{"formula": "zinc-blende carborundum", "case": "(H(i) + V(Si)) complex, 3C polytype, charge 0, spin 3/2, about C3v symmetry, nucleus: C with 4 Si at 1.88 to 1.90 Å, 2.91 Å from the atom with the most spin, mean of 3 alike", "xc": "HSE06", "remark": "a state with opposed spins is lower; not HSE06's ground state", "isotropic HFCC for ¹³C [MHz]": 6.12, "anisotropic ¹³C HFC A_aniso (A∥ = A_iso + 2A_aniso) [MHz]": 1.64, "∫(ρ↑ − ρ↓) dV over the atom's Voronoi cell [electrons]": 0.043, "local s-channel spin population (PAW-sphere projection) [electrons]": 0.003, "p-projected spin magnetization within the atom's PAW sphere [electrons]": 0.024}